Computed values

1. alpha-Al<sub>2</sub>O<sub>3</sub> (R-3c, #167), C dopant on an Al site neighboring a vacant O site (C<sub>Al</sub>–Va<sub>O</sub>), total magnetic moment 0 μB for q = +1 and 1 μB for q = 0, metastable configuration at q = +1: DD-r²SCAN (remark: it has rearranged away from the named sites; one charge is never the lowest (negative U)) generalised configuration coordinate offset ΔQ between the +1 and 0 charge states 1.66 amu^½ Å, peak atomic displacement for the +1/0 charge-state pair 0.17 angstrom
2. InGaZnO<sub>4</sub> quenched into the amorphous state at 3 K ps⁻¹, Zn atom (bonded to 4 O at 1.92 to 2.16 Å), non-defective cell, melt-quench realization 6: HSE06 on r²SCAN geometries (remark: such values missed their lab check; a learned potential made the glass) C_Q(⁶⁷Zn) -28.1 MHz
3. thermal ALD of RuAl on Al-terminated RuAl(100) from Ru(C6H6)(chd), then Al(N(CH3)2)3, then H2, doses: 10 Pa for 2 s then 100 Pa for 10 s then 100 Pa for 10 s, with 5 s purges, chd: 1,3-cyclohexadiene: a mean-field microkinetic model on rev-vdW-DF2 (worse than guessing on published processes) (remark: this model missed its lab check; growth from the precursor alone may be false; the model has no sink for the precursor's carbon, so any that stays limits growth; some by-products' volatility is assumed; the cycles deposit an excess of the co-reactant's metal, with solid C favoured; the co-reactant alone keeps depositing its own metal) net growth per cycle of ruthenium at a deposition temperature of 300 °C 0.0054 atoms/nm²
4. hydroxylated (101) face of α-cristobalite SiO<sub>2</sub> with 4.9 OH nm⁻² present as single silanols, band of the Si-O stretch of OH bonded to Si (mixed with the bend of OH bonded to Si; motion of the slab's own bonds; one mode per cell) at the reacting site before the step Hf-O-H* + Ti(OMe)4 → Hf-O-Ti(OMe)3* + MeOH (earlier: HfCl4 binds at O-H and loses Cl as HCl, then H2O replaces the grafted group's Cl with OH, releasing HCl (three times)), in-plane cell area of 1.6 nm²: r²SCAN+rVV10 (remark: not checked against measurements) infrared intensity per cell for polarization perpendicular to the surface 60 km/mol
5. β-Ga<sub>2</sub>O<sub>3</sub>, Se dopant on an O site (Se<sub>O</sub>), 3-coordinated O site (2 octahedral Ga neighbours), q = +2, off-center Se, phonon–free-carrier scattering excluded, averaged over directions: r²SCAN + T-matrix and Boltzmann transport (remark: this method missed its lab check on dopants that give free carriers; the defect's scattering is probably a little low) concentration of defects at which the phonon thermal conductivity at 300 K falls by 10% 2.1e+19 per cm³, concentration of defects at which the phonon thermal conductivity at 300 K falls by 50% 3.3e+20 per cm³
6. amorphous In-Ga-Zn oxide (In:Ga:Zn = 3:1:1), O atom (bonded to 4 In; 3.49 Å from the defect) at an O vacancy with one H 2.8 Å away (charge -1; as H on metal; the missing O was bonded to 3 In and 1 Ga; the metals nearest to the vacant site are Ga at 1.4 Å, In at 2.0 Å, In at 2.5 Å, In at 3.6 Å and Ga at 3.9 Å): DFT (r2SCAN) (remark: such values missed their lab check; a learned potential made the glass; metals trap two of the electrons, and in HSE06 such forms are almost never as stable as charge +1) ¹⁷O quadrupolar coupling constant C_Q -3.08 MHz, EFG asymmetry parameter η 0.28
7. WCl<sub>5</sub> adsorbed on fluorinated bixbyite Y<sub>2</sub>O<sub>3</sub>(111) with 3.1 bridging F per nm², not dissociated, surface concentration 0.52E14 cm-2: r²SCAN+rVV10 q<sub>ads</sub> (Bader, net) -0.47 e, vacuum level shift upon adsorption 0.91 eV, size of the Hirshfeld-partitioned spin moment on the adsorbed species 1.00 μB
8. monoclinic HfO<sub>2</sub>, W dopant on a Hf site neighboring a vacant Hf site (W<sub>Hf</sub>–Va<sub>Hf</sub>), spin-polarized, total moment 1 μB at charge state -1 and 0 μB at charge state -2: DD-r²SCAN (remark: one charge is never the lowest (negative U); such values missed their lab check) reorganisation energy λ for q = -1, starting at the q = -2 equilibrium geometry 1.53 eV, Huang–Rhys S of the final charge state -1 after a vertical transition at the geometry of charge state -2 45, effective phonon energy ħΩ in charge state -1, along the -1/-2 configuration coordinate 30 meV, reorganisation energy λ for q = -2, starting at the q = -1 equilibrium geometry 1.64 eV, Huang–Rhys S of the final charge state -2 after a vertical transition at the geometry of charge state -1 43, effective phonon energy ħΩ in charge state -2, along the -1/-2 configuration coordinate 34 meV
9. O/Ru(0001) at θ = 1/4 ML, hcp hollow sites, (2×2), band of the rock of CH3 bonded to Al (mixed with the rock of CH3 bonded to Al and Ru; the lower in wavenumber of 2 such; one mode per cell) at the reacting site after the step AlMe3 → AlMe2* + Me*, in-plane cell area of 1.0 nm²: rev-vdW-DF2 (remark: not checked against measurements; the product may have lower forms) infrared intensity per cell for polarization perpendicular to the surface 0.0 km/mol
10. amorphous Ga-Zn oxide (Ga:Zn = 1:2), Ga atom (with a share of the trapped electrons; neighbours O at 1.93, 1.96 and 2.01 Å; nearest metal Zn at 2.57 Å; 1.7 Å from the defect) at an O vacancy holding one H (charge -1; as H on metal; the missing O was bonded to 1 Ga and 3 Zn; nearest metals Zn at 1.3 Å, Ga at 1.7 Å, Zn at 2.0 Å, Zn at 2.1 Å and Zn at 3.2 Å): DFT (r2SCAN) (remark: not checked against measurements; a learned potential made the glass; it may ionize in a larger cell; metals trap two of the electrons, and in HSE06 such forms are almost never as stable as charge +1; without the cell's charged background, about 0.2 eV higher per unit of positive charge; with the core hole its sign may differ) ΔE<sub>B</sub>(Ga 1s, initial state) with respect to the pristine-film Ga average -0.18 eV, initial-state Ga 1s core-level binding energy shift relative to the same atom in the defect-free structure -0.33 eV
11. MoSe<sub>2</sub> multilayer with 3 layers ordered AbA, CaC, AbA from bottom to top, stacking sequence read from the bottom up, capital letters denote anions: optB86b-vdW (remark: not checked against measurements; sensitive to the choice of valence shells) binding energy per interface between layers 24.94 meV/Å²
12. wurtzite GaN (P6<sub>3</sub>mc, #186), Ca dopant on a Ga site neighboring a P dopant on a N site (Ca<sub>Ga</sub>–P<sub>N</sub>), charge 0, spin 1/2, about C3v symmetry, nucleus: P with 3 Ga at 2.23 Å and 1 Ca at 2.61 Å, part of the defect and with the most spin: hybrid DFT (HSE06) (remark: the isotropic part lacks core polarization) ³¹P principal hyperfine coupling constant (smallest in magnitude) -142 MHz, ³¹P principal hyperfine coupling constant (intermediate in magnitude) -142 MHz, strongest principal phosphorus-31 hyperfine coupling 589 MHz
13. amorphous Ga-Zn-O with Ga:Zn = 2:1, O atom (bonded to 1 Ga and 3 Zn; 3.96 Å from the defect) at interstitial H (charge -1; as a hydroxyl; nearest metals Zn at 2.3 Å, Ga at 2.4 Å, Ga at 2.5 Å, Ga at 2.7 Å and Ga at 2.8 Å): DFT (r2SCAN) (remark: such values missed their lab check; a learned potential made the glass; metals trap two of the electrons; includes a lasting rearrangement of the glass) ¹⁷O quadrupolar coupling constant C_Q -2.69 MHz, EFG asymmetry parameter η 0.52
14. I transfer from adsorbed SiI<sub>2</sub>N(C(CH<sub>3</sub>)(NCH(CH<sub>3</sub>)<sub>2</sub>))(CH(CH<sub>3</sub>)<sub>2</sub>) to the Co/Si-terminated CoSi<sub>2</sub>(110) surface (forming SiIN(C(CH<sub>3</sub>)(NCH(CH<sub>3</sub>)<sub>2</sub>))(CH(CH<sub>3</sub>)<sub>2</sub>)* and I*): optB88-vdW//rev-vdW-DF2 (remark: the same calculation in rev-vdW-DF2 missed its lab check; the saddle has no imaginary mode on a rigid slab) transition-state energy relative to the adsorbed reactant 0.25 eV
15. gaseous Mo(cod)(CO), name: carbonyl(1,5-cyclooctadiene)molybdenum: binary-encounter-Bethe (BEB) theory on G0W0 levels//ωB97X-D3(BJ) (remark: not checked against measurements) total electron-impact ionization cross section at 50 eV 32.0 Å², total electron-impact ionization cross section at 70 eV 33.2 Å², total electron-impact ionization cross section at 100 eV 32.0 Å², total electron-impact ionization cross section at 200 eV 25.1 Å², total electron-impact ionization cross section at 500 eV 14.6 Å², total electron-impact ionization cross section at 1000 eV 8.83 Å²
16. amorphous phase of In-Ga-Zn-O with 1:4:1 cation stoichiometry, Ga atom (bonded to 4 O at 1.82 to 1.86 Å) (the higher in coupling of 2 such), non-defective cell, melt-quench realization 7: DFT (r2SCAN) (remark: such values missed their lab check; a learned potential made the glass) C_Q (e²qQ/h) of ⁷¹Ga 9.4 MHz, EFG asymmetry parameter η 0.48